Computed values

Within DFT (LDA), Cr2Ga2Se5 [P-3m1, trigonal] (remark: doubtful) is found to have a spin polarisation near the Fermi level of 49.29 %.